DFT results

With DFT (PBEsol), we obtain for HfPdNiAl(11-20) (P-3m1) (10.4 Å thick film) a WF of 4.46 eV.
With DFT (r2SCAN), we obtain for the (100) surface of MgAgCu2 (I4/mmm) (5.8 Å film) a calculated energy gap of 0.00 eV.
Calculations on Ti3SiGe5 (C2) with r2SCAN-L (remark: doubtful: it includes the strain energy of another functional's geometry) yield an enthalpy of mixing ΔH_mix from the P6222 end members TiSi2 and TiGe2 of 12.02 meV per atom.
Calculations on a neutral Si vacancy in Ba3Ga2Si2 (Immm) (35-atom cell, from the pure elements) with PET-OMat-S (machine-learned potential) yield a formation enthalpy of 1.52 eV.
With hybrid DFT (HSE06), we obtain for TaMn4Rh (F-43m) (remark: doubtful: the average over energy may be far from the value at the Fermi level itself, and can even change the other way) a N(E) within ~0.4 eV of E_F of 0.715 states/eV per atom.
With HISS, we obtain for Nb2PdSi2(1 0 1) (P4/mbm) (12.7 Å thick film) a N(E) within ~0.2 eV of E_F of 0.398 states/eV per atom.
With DFT (r2SCAN), we obtain for SrCuInSe3(0 1 0) (P21/m) (6.1 Å thick film) an EA of 3.35 eV.
With DFT (r2SCAN), we obtain for Sc2TiZn3(1 0 1) (P4/mmm) (12.3 Å thick film) a surface energy per unit area of 1.83 J/m2.
With DFT (PBEsol), we obtain for a neutral Ta-on-W antisite in Ta2WRu9 (P4/mmm) (48-atom cell) a N(E) within ~0.4 eV of E_F of 1.048 states/eV per atom.
Calculations on Au4In3Sb3 (P3m1) with hybrid DFT (HSE06) yield a N(E) within ~0.4 eV of E_F of 0.303 states/eV per atom.
With DFT (PBEsol), we obtain for Mo4Cr(1 1 0) (I4/m) (9.7 Å thick film) a N(E) within ~0.2 eV of E_F of 0.909 states/eV per atom.
Calculations on a neutral missing S atom in Se2S (P21) (48-atom host supercell, S-rich regime) with rVV10 yield a formation enthalpy of 1.18 eV.
With MVS, we obtain for AlSiCN(11-20) (P3m1) (9.3 Å thick film) an EA of 2.75 eV.
Calculations on Ru on the Fe site in NaFeS2O8 (C2/m) (1/4 substitution) with DFT (r2SCAN) (remark: not the ground state) yield a net spin magnetic moment per cell of 16 Bohr magnetons and a highest spin magnetic moment among all atomic sites of 4.070 Bohr magnetons.
With DFT-LDA, we obtain for In2GeS(1 1 0) (I-42d) (8.5 Å thick film) a calculated energy gap of 0.75 eV.
With DFT (PBEsol), we obtain for YHfSb (P4/nmm) an elastic constant C33 of 172.8 GPa, an elastic constant C44 of 46.42 GPa, a ν_VRH of 0.294, a polycrystalline longitudinal sound velocity of 4.143 km s⁻¹, a speed of sound (shear waves, polycrystal) of 2.237 km s⁻¹ and an elastic Debye temperature θ_D of 257.0 K.
With PBEsol+DMFT, we obtain for NbWO4 (I41md) a long-time d-shell moment in the paramagnet (maximum over sites) of 0.100 Bohr magnetons, an instantaneous d-shell moment (maximum over sites) of 1.432 Bohr magnetons and an effective mass enhancement of 1.044.
With DFT (r2SCAN), we obtain for TaV2Ni6Zn3 (Cmmm) a N(E) within ~0.4 eV of E_F of 0.620 states/eV per atom, a Hill-averaged shear modulus G_H of 86.82 GPa, a modulus of elasticity (Hill average) of 226.5 GPa, an enthalpy of mixing ΔH_mix from the P4/mmm end members VNi2Zn and TaNi2Zn of -9.096 meV per atom, a ν_VRH of 0.305 and a polycrystalline longitudinal sound velocity of 5.677 km s⁻¹.
With DFT (PBEsol), we obtain for Ti6MnP2(10-10) (P-62m) (11.7 Å thick film) a calculated energy gap of 0.00 eV.
With r2SCAN+SOC, we obtain for a neutral W-on-Sc antisite in Ra2ScWO6 (Fm-3m) (40 atoms per supercell) a N(E) within ~0.4 eV of E_F of 0.278 states/eV per atom.
Calculations on NbPt2Pd6(0 0 1) (C2/m) (11.8 Å thick film) with r2SCAN+SOC yield a WF of 4.96 eV.
With PET-OMat-S (machine-learned potential), we obtain for Ag substituting for Zn in ilmenite-type ZnTiO3 (R-3) (1 in 8) a substitutional energy of 3.32 eV.
Calculations on KGeNO(1 0 0) (Pca21) (11.5 Å thick film) with DFT (r2SCAN) yield an E_vac − E_VBM of 4.94 eV.
Calculations on Mn2Pd3Ag6 (C2/m) with hybrid DFT (HSE06) yield a net magnetic moment μ of 0.86 Bohr magnetons per atom.